[HSE06 (partly with r2SCAN force constants) + T-matrix] zinc-blende SiC, germanium dopant on a carbon site (GeC), electrically neutral (remark: not checked against measurements): resonant phonon-scattering frequency = 5.2 THz